First-principles data

compound & space group & method & bulk modulus [GPa] \\
\hline
Ca3Bi2Se6 & R-3m & r2SCAN+rVV10 & 40 \\